DFT results

crystal, system, theory, remark, result
amorphous HfO2 with 6.7 OH/nm², "Hf(NO3)4 adsorbed on a full inhibitor layer of butanethiol (bound by BuSH + OH* → C4H9S* + H2O; 3.3 per nm²), cell footprint 1.19 nm²", optB88-vdW//r2SCAN+rVV10, not checked against measurements; includes a rearrangement of the surface; one patch of a glass that a learned potential made, "adsorption energy for molecular (undissociated) adsorption, negative if favorable -1.38 eV"
pristine TiN(100), "reaction MoO2Cl2 → MoO2Cl2* (between the inhibitors) at a full inhibitor layer of p-toluidine (bound by toluidine → C7H8N* + ½ H2; 5.6 per nm²), less one molecule per cell,, cell footprint 1.78 nm²", optB88-vdW//r2SCAN+rVV10, not checked against measurements; the top may be a constrained point on the way into the layer, ΔE‡ relative to the separated reactants 0.91 eV; reaction barrier from the adsorbed state 1.57 eV